Task: estimate the drift-diffusion with the PBEsol/HSE06 barrier result for the TiC/2.1 nm HfO2/0.5 nm SiO2 gate stack with 1 Al in the cap plane, 3 vacancies in the oxygen plane, 4 vacancies in the contact plane, and 3 N and 1 O in the second plane.
Answer: gate-source threshold voltage 0.709 V and Q_ch/q 0.351 10¹²/cm²